{"formula": "ordered Mg₀.₈Cd₀.₂S", "sg": "R3m, no. 160", "xc": "derived from DFT (r²SCAN)", "starting DFT (r2SCAN) gap for G0W0 [eV]": 2.85}